LDA predicts that O substituting for Br in Sr2BN2Br (R-3m) (1 in 4) has a net spin magnetisation per cell of 1 Bohr magnetons and a largest atomic spin magnetic moment of 0.318 Bohr magnetons.